Simulation summary

1. amorphous SiO2 with 4.1×10¹⁴ OH/cm², reaction O-H* + GaCl3 → O-GaCl2* + HCl, A = 1.45 nm², P = 10 Pa: transition-state theory on rev-vdW-DF2//r2SCAN+rVV10 (remark: not checked against measurements; one patch of a glass that a learned potential made; the reference surface relaxed to a lower form; the slab has a lower form) Arrhenius-form activation energy for release of the gaseous product from the surface at 250 °C 0.27 eV, log10 k_des (k_des in s⁻¹) for the gaseous product at 250 °C 13.0